{"formula": "La5Al12", "sg": "Immm", "xc": "DFT (r2SCAN)", "V/N [Å3/atom]": 24.2}